Simulation summary

Q: What does GGA-PBEsol give for the type A step (close-packed edge, {100}-type riser) between (111) terraces of CoSi$_2$ (cobalt disilicide) (fluorite structure, unreconstructed, terrace ending in a whole Si-Co-Si layer, one layer high, from the vicinal (223) surface with terraces 15.2 Å wide, second lowest-energy edge termination in PBEsol at midway chemical potentials, whose least coordinated atom is Si with 5 neighbours, stoichiometric, for the Si atom with 8 neighbours within 2.76 Å)?
A: The outward displacement from the bulk position normal to the vicinal surface is 0.06 angstrom and the average bond length change relative to bulk is 0.2 %.

Q: What does GGA-PBEsol give for the open ledge with line direction [11-2] on the (111)-oriented surface of Al (aluminum) (Fm-3m, no. 225) (unreconstructed monolayer-high step modeled by a (465) vicinal slab with 14.2 Å terraces, site-averaged over Al having 9 neighbors within a radius of 3.41 Å)?
A: The outward displacement from the bulk position normal to the vicinal surface is 0.03 angstrom and the average bond length change relative to bulk is -0.2 %.

Task: estimate the GGA-PBEsol result for the [011]-oriented step edge on the aluminum-terminated (100) face of RuAl (ruthenium aluminide) (Pm-3m, no. 221) (most stable PBEsol step-edge termination at mid-range chemical potentials (least coordinated atom: Al, CN 6), stoichiometric, without reconstruction, 1 layer high, derived from the (2 -1 1) vicinal face with 4.2 Å terraces, atom considered: Al with CN 6 at cutoff radius 3.09 Å).
Answer: outward displacement from the bulk position normal to the vicinal surface -0.17 angstrom and average bond length change relative to bulk -2.4 %

Q: What does GGA-PBEsol give for the [1-11] step on the (110) surface of Mo (molybdenum) (Im-3m, no. 229) (stepped (3 2 -1) face without reconstruction, monolayer steps, 6.4 Å terrace width, 8-coordinate Mo atom counting bonds up to 3.25 Å)?
A: The outward displacement from the bulk position normal to the vicinal surface is -0.20 angstrom, the average bond length change relative to bulk is -2.9 % and the centre of the occupied d band (ε$_d$ − E$_F$) is -2.19 eV.